{"formula": "BeLi2SnS4", "sg": "I-4, No. 82", "xc": "r²SCAN", "hole effective mass m_h* harmonically averaged over directions [m_0]": 0.672}